Computed values

optB86b-vdW on r²SCAN geometries gives vacancy-mediated silicon diffusion in hexagonal AlTi₂C (P6₃/mmc) (on the Al sublattice, in a pair with one Al vacancy) (remark: not checked against measurements) an impurity–vacancy binding energy (positive if attractive) of 0.10 eV. optB88-vdW//r²SCAN+rVV10 gives 1-hexyne adsorbed on clean copper (111) surface (simulation cell cross-section 0.88 nm²) (remark: not checked against measurements) a molecular adsorption energy, E(surface + molecule) − E(surface) − E(molecule) of -1.49 eV. TASK on r²SCAN geometries predicts that SnO₂:Mo (P42/mnm, 3.12% of Sn sites, [Mo] = 8.6×10²⁰ cm⁻³) (neutral dopants in a periodic supercell, undoped r2SCAN lattice parameters, without SOC) (remark: not checked against measurements) has a calculated Eg (undoped host) of 2.652 eV. r²SCAN+rVV10 gives S-covered NiAl(110) at a coverage of 1.1 S atoms/nm², starting from the clean surface (0.92 nm^2 surface supercell) a mean net atomic charge (Bader) before modification, surface Al that gains 1 added S neighbours of 1.51 e, a Q_Bader (mean, after modification) of surface Al bonded to 1 added S of 1.75 e, an initial mean bond distance to back-bonded Ni neighbours, intact bonds, for surface Al that takes up 1 added S of 2.508 angstrom and an avg. Al-Ni back bond length, modified surface, intact bonds, surface Al with 1 added S of 2.535 angstrom.